Calculated properties

When the etch step (*Si)SiF3 → *SiF + SiF2(g) (SiF2 leaving; once the site has reacted with 2 F2; Ge in place of one of the site's Si neighbours) on Si(100)-(2×1), with one F on each dimer atom (1.18 nm² cell) is calculated with rev-vdW-DF2//r2SCAN+rVV10 (remark: r2SCAN+rVV10 missed its lab check on barriers), the reverse activation barrier relative to the adsorbed products is 0.15 eV.
When the etch step *Al + *OH + HF(g) + NH3(g) → *Al-F + H2O(g) + NH3(g) (HF turning OH into H2O, with NH3 as the proton's relay) on hydroxylated α-Al$_{2}$O$_{3}$(1$\bar{1}$02) slab with a terminal OH density of 4.1 nm⁻² and a bridging OH density of 4.1 nm⁻² (1.22 nm² slab model) is calculated with RPBE//r2SCAN+rVV10 (remark: not checked against measurements; a barrierless path may exist; a higher saddle may lie on the way; the saddle covers only a later part of the step; the saddle covers only part of the step), the E$_{a}$,rev (from adsorbed products) is 0.48 eV.
We ran rev-vdW-DF2//r2SCAN+rVV10 on the reaction Si-O-H* + SiH3(NiPr2) → Si-O-SiH3* + HNiPr2 (next cycle's ligand exchange; following O-H* + SiCl4 → O-SiCl3* + HCl and then O-SiCl3* + H2O → O-SiCl2(OH)* + HCl and then O-SiCl2(OH)* + H2O → O-SiCl(OH)2* + HCl and then O-SiCl(OH)2* + H2O → O-Si(OH)3* + HCl; the grafted Si is bonded to one O of the surface) on hydroxylated α-cristobalite SiO$_{2}$(101) (single silanols, 4.9 OH/nm²) (lateral cell size 1.63 nm²) (remark: r2SCAN+rVV10 missed its lab check on barriers; a higher saddle may lie on the way; a lower path may exist; the by-product is still bonded; the saddle covers only part of the step) and found that its activation barrier for the reverse reaction, starting from the adsorbed products is 0.11 eV.
When the reaction AsH2* + H* → AsH* + H2(g) (elimination from an adsorbed fragment; the group's H leaves with the other site's H) at the two atoms of one dimer (Ge-AsH2 and Ge-H) on otherwise H-saturated Ge(001)(2×1) (lateral cell area of 2.56 nm²) is calculated with r2SCAN+rVV10 (remark: not checked against measurements; the path's product lies well above the lowest), the E$_{a}$,rev (from adsorbed products) is 0.05 eV.
We ran rev-vdW-DF2//r2SCAN+rVV10 on the etch step (*N)2Si(OH)2 + H2O(g) + NH3(g) → (*N)Si(OH)3 + *NH + NH3(g) (H2O breaking the Si-N back bond, with NH3 as the proton's relay; once the site has reacted with 1 H2O; the site also has a dative bond to *NH2) on β-Si$_{3}$N$_{4}$(0001) surface with 6.0 NH$_{2}$ and 6.0 NH groups per nm² (A = 1.50 nm² per surface cell) (remark: r2SCAN+rVV10 missed its lab check on barriers; a barrierless path may exist; a higher saddle may lie on the way; a lower path may exist; other bonds change too; the saddle covers only a later part of the step; the saddle covers only part of the step) and found that its reverse activation barrier relative to the adsorbed products is 3.48 eV.
When the etch step COF2(g) → COF (on 1 Cu and 1 O) + F (on 2 Cu), with the surface's Cu-Cu formed, and Cu-Cu, Cu-Cu, Cu-O and Cu-O parted (COF2 breaking its C-F bond) on bare Cu2O(111) (1.24 nm² cell) is calculated with RPBE//r2SCAN+rVV10 (remark: not checked against measurements; the path starts from an adduct; the reference surface relaxed to a lower form; the saddle covers only a later part of the step; the saddle covers only part of the step; the surface is metastable, as it has a lower form), the transition-state energy relative to the final state, E$_{TS}$ − E$_{FS}$ is 1.50 eV.
We ran LC-ωPBE on a Ga dangling bond (backed by three As) near the interface of HfO2 on GaAs(110) (1.0 Å into the GaAs from interface 2, the lower (110) face of GaAs against HfO2, total charge 0, reaction: Ga• + H2O → Ga-OH + H) (remark: one path at one site in one model; the dangling bond's spin starts on another atom; the released atom ends up bonded, not free; not checked against measurements) and found that its back-reaction barrier, E$_{b}$,rev is 1.27 eV.
We ran rev-vdW-DF2//r2SCAN+rVV10 on the reaction C5H5* + H* → CpH (ligand's removal by adsorbed hydrogen; following CpH → C5H5* + H*) on clean tantalum (110) surface (lateral cell area of 1.23 nm²) (remark: not checked against measurements; its electronic state is in doubt) and found that its E$_{a}$,rev (from adsorbed products) is 0.15 eV.
When a Si dangling bond (backed by two Si and one Ge, a model of the Pb1 centre) near the interface of SiO$_{2}$ on Si$_{0.75}$Ge$_{0.25}$(001) coherently strained to Si (1.0 Å into the Si0.75Ge0.25 from interface 1, total charge -1, reaction: Si-H → bare Si + H in a nearby bond) is calculated with DFT (r2SCAN) (remark: one path at one site in one model; the products have a lower arrangement; the same calculation in HSE06 missed its lab check), the back-reaction barrier, E$_{b}$,rev is 0.38 eV.
We ran RPBE//r2SCAN+rVV10 on the etch step F(g) → F (on its neighbour Si), with the surface's Si-Si parted (the first reaction of F• near the Ge-Si back bond of (*Ge)(*Si)(*SiF)GeF) on Si$_{0.5}$Ge$_{0.5}$(100)-2×1 capped with one F per dimer atom (near the site: one Si atom starts bonded to Si at 2.34, Si at 2.37, Si at 2.37, Ge at 2.40 Å, 1.22 nm² cell) (remark: r2SCAN+rVV10 missed its lab check on barriers; a barrierless path may exist; a lower path may exist; another bond may react more easily; one random arrangement of the alloy; semilocal DFT tends to lower or remove radicals' barriers; the etchant has already bound at the start; the saddle covers only part of the step; the saddle may be that of another motion) and found that its transition-state energy relative to the final state, E$_{TS}$ − E$_{FS}$ is 0.39 eV.
We ran r2SCAN+rVV10 on a threefold-coordinated Si atom with one dangling bond and three O neighbours, near the interface between SiO$_{2}$ and Si(001) (3.1 Å into the amorphous SiO2 from interface 1, total charge 0, reaction: Si• + H2O → Si-OH + H) (remark: one path at one site in one model; the bonds that change differ from those named; the released atom ends up bonded, not free; not checked against measurements) and found that its back-reaction barrier, E$_{b}$,rev is 1.54 eV.